Simulation summary

Calculations on orthorhombic intermetallic Cd2LaPt (Cmcm, orthorhombic) with HSE06 hybrid DFT yield a calculated band gap of 0.00 eV.

With MS-PBEl, we obtain for tetragonal tungsten boride (W2B) (I4/mcm, tetragonal) (-2.25% uniaxial strain along [001]) a DOS within ~0.2 eV of E_F of 0.580 states/eV per atom.

Calculations on trigonal RbFeO6I (P312, trigonal) (at 20 GPa) with r2SCAN meta-GGA yield a mean atomic volume of 12.2 Å3/atom.

Calculations on tetragonal intermetallic Pt5Co2Sn (I4/mmm, tetragonal) (on the lattice of Ni5Co2Sn) with DFT (PBEsol) yield a DOS within ~0.2 eV of E_F of 0.651 states/eV per atom, a spin polarization near the Fermi level of -27.36 %, a VRH shear modulus G of 213.4 GPa, a modulus of elasticity (Hill average) of 580.9 GPa, an elastic stiffness constant C11 of 914.4 GPa and an elastic stiffness constant C12 of 645.9 GPa.

With DFT (PBEsol), we obtain for CoPt3Ni4 (C2/m) a DOS within ~0.2 eV of E_F of 1.317 states/eV per atom, a spin polarization near the Fermi level of -69.27 % and a maximum local spin moment of 1.847 μ_B.

Calculations on tetragonal calcium iridium aluminum silicide (CaIrAl4Si2) (P4/mmm, tetragonal) (+1.2% shear strain between [100] and [001]) with HSE12 yield a DOS within ~0.2 eV of E_F of 0.127 states/eV per atom.

With LAK, we obtain for tetragonal cobalt copper nitride (Co7CuN2) (P4/mmm, tetragonal) a DOS within ~0.2 eV of E_F of 0.551 states/eV per atom, a spin polarization near the Fermi level of -82.97 % and a maximum local spin moment of 2.067 μ_B.

Calculations on rhombohedral magnesium silver platinum silicide (MgAgPt3Si) (R3m, rhombohedral) with DFT-LDA yield a calculated band gap of 0.00 eV.

With r2SCAN meta-GGA, we obtain for monoclinic Cu2SiSe3 (Cc, monoclinic) (+2.25% biaxial strain in the (010) plane, other dimensions held) a calculated band gap of 0.53 eV.

With HSE06 hybrid DFT, we obtain for tetragonal Mo3Cr2C2N3 (I4mm, tetragonal) (remark: doubtful) a maximum local spin moment of 2.867 μ_B.

Calculations on monoclinic Ti3S4Te2 (C2/m, monoclinic) (on the lattice of Hf3S4Te2) with r²SCAN+D3(BJ) (remark: doubtful: the average over energy may be far from the value at the Fermi level itself, and can even change the other way) yield a DOS within ~0.2 eV of E_F of 0.355 states/eV per atom.

Calculations on orthorhombic BeZnSeTe (Pmm2, orthorhombic) (-3% biaxial strain in the (010) plane) with r2SCAN meta-GGA yield an E(ε) − E(0) of 16.96 meV/atom and a ⟨σ_∥⟩ (tension positive) of -4.094 GPa.

With PBEsol+DMFT, we obtain for tetragonal intermetallic HfMn2Zn3 (P4/mmm, tetragonal) (on the lattice of HfTi2Zn3) a largest paramagnetic-state d-shell local moment at long times of 3.411 μ_B and a largest instantaneous d-shell magnetic moment of 3.555 μ_B.

Calculations on hexagonal ordered TiP0.5Sb0.5 (P63/mmc, hexagonal) (+2% uniaxial strain along [11-20]) with AM05 yield a reflectance at 589 nm of 43.27 %, an index of refraction at 589 nm of 3.521, an absorption index k at 589 nm of 2.095, an index of refraction at 193 nm of 1.273 and an absorption index k at 193 nm of 2.377.

With PET-OMAD-S (machine-learned potential), we obtain for orthorhombic intermetallic Cd4LaZn (Pmma, orthorhombic) a VRH shear modulus G of 24.93 GPa, a modulus of elasticity (Hill average) of 65.76 GPa, a ν_VRH of 0.319, a polycrystalline longitudinal sound velocity of 3.409 km s⁻¹, a polycrystalline transverse sound velocity of 1.758 km s⁻¹ and a Θ_D (elastic) of 207.8 K.

With DFT-LDA, we obtain for NaHg2GaS4 (I-42m) a directional harmonic mean hole mass ⟨1/m_h*⟩⁻¹ of 0.323 m_0.

With r2SCAN meta-GGA, we obtain for orthorhombic intermetallic Cr2Co3Ir3 (Fmmm, orthorhombic) (remark: doubtful) a mean atomic volume of 12.8 Å3/atom.

Calculations on monoclinic C6BrI2N3O6 (C2, monoclinic) with N12 (remark: doubtful: it includes the strain energy of another functional's geometry) yield an enthalpy of formation of 0.07 eV/atom.

With HSE12s, we obtain for cubic intermetallic PuRh3 (Pm-3m, cubic) (remark: doubtful) a DOS within ~0.2 eV of E_F of 1.762 states/eV per atom.

Calculations on monoclinic AuPSe2 (Pm, monoclinic) (on the lattice of AuPS2) with PBEsol+D3 yield a DOS within ~0.2 eV of E_F of 0.289 states/eV per atom and a ⟨v_F⟩ of 3.706 10⁵ m/s.

With MACE-MPA-0 (machine-learned potential), we obtain for RuAg2Cu3 (P3m1) (-1.2% biaxial strain in the (0001) plane) an E(ε) − E(0) of 3.749 meV/atom and a ⟨σ_∥⟩ (tension positive) of -3.583 GPa.

With AM05, we obtain for delta-AuSn (P63/mmc, hexagonal) (-1% biaxial strain in the (0001) plane) a DOS within ~0.2 eV of E_F of 0.331 states/eV per atom, a ⟨v_F⟩ of 11.70 10⁵ m/s, an E(ε) − E(0) of 2.440 meV/atom and a ⟨σ_∥⟩ (tension positive) of -1.574 GPa.

With r2SCAN meta-GGA, we obtain for trigonal intermetallic TaNb2MoCo8 (P3m1, trigonal) (at 2.5 GPa) a calculated band gap of 0.00 eV.

Calculations on tetragonal intermetallic MnCdAl2 (I4/mmm, tetragonal) with r2SCAN meta-GGA yield a net spin moment of 0.00 μB/atom.

With DFT (PBEsol), we obtain for BaGe7P12 (R-3) (+1% biaxial strain in the (0001) plane) an E(ε) − E(0) of 1.429 meV/atom and a ⟨σ_∥⟩ (tension positive) of 1.121 GPa.

Calculations on triclinic WSI4 (P-1, triclinic) with MS0 yield a calculated band gap of 0.69 eV.

Calculations on triclinic C14H18Br2At2N2 (P-1, triclinic) (+1.5% uniaxial strain along [100], other dimensions held) with DFT (PBEsol) yield an E(ε) − E(0) of -0.018 meV/atom and a stress along the uniaxial loading direction (positive for tension) of 0.084 GPa.

When UAsTe (I4/mmm) is measured, a = 4.151, c = 17.27 Å (UGeTe type, X-ray diffraction) and the density is 9.836 g/cm³ (UGeTe type, X-ray diffraction). With DFT (PBEsol), we obtain for UAsTe (I4/mmm) a unit-cell edge length a of 4.098 angstrom, a c lattice constant of 16.84 angstrom, a density of 10.35 g cm⁻³ and an average nearest-neighbor distance of 2.945 angstrom.

Calculations on tetragonal intermetallic GdScPb (I4/mmm, tetragonal) with DFT (PBEsol) yield a mean atomic volume of 26.8 Å3/atom.

Calculations on rhombohedral Rb2CaSe2O8 (R-3m, rhombohedral) (-0.75% biaxial strain in the (0001) plane) with DFT (PBEsol) yield a mean atomic volume of 15.4 Å3/atom.

With PBEsol+DMFT, we obtain for tetragonal yttrium cobalt nickel arsenide (YCoNiAs2) (P4/nmm, tetragonal) a largest paramagnetic-state d-shell local moment at long times of 0.096 μ_B, a largest instantaneous d-shell magnetic moment of 1.350 μ_B and a ratio of the quasiparticle effective mass to the band mass of 1.250.

Calculations on tetragonal Gd4BiSbS4 (P4/mmm, tetragonal) with r2SCAN meta-GGA (remark: without LO-TO splitting) yield a maximum zone-center phonon frequency (no LO-TO splitting) of 330 cm⁻¹.